Simulation summary

Pd6Bi3SbSe4 (space group Cm, monoclinic) by PET-OMAD-S (machine-learned potential) → volume 21.0 A^3/atom